Calculated properties

crystal & symmetry & theory & result \\
\hline
Mn$_{2}$Ga$_{3}$ intermetallic & P4/mmm, #123 & r2SCAN & mass density 7.02 g/cc; E$_{hull}$ (compound itself excluded from the hull) 16 meV per atom; cohesive energy of the solid 3.18 eV per atom; N(E$_{F}$) 0.44 per eV per atom \\
Cs$_{5}$Li$_{3}$Al$_{6}$TiF$_{30}$ & Cm, #8 & r2SCAN & mass density 3.43 g/cc; cohesive energy of the solid 4.97 eV per atom \\
NaMg3Fe2H12 & Pn-3m & r2SCAN & mass density 2.67 g/cc; E$_{hull}$ (compound itself excluded from the hull) 62 meV per atom; cohesive energy of the solid 2.64 eV per atom \\
SrZnSn intermetallic & P6$_{3}$/mmc, #194 & r2SCAN & mass density 5.33 g/cc; E$_{hull}$ (compound itself excluded from the hull) -47 meV per atom; cohesive energy of the solid 2.80 eV per atom; N(E$_{F}$) 0.13 per eV per atom \\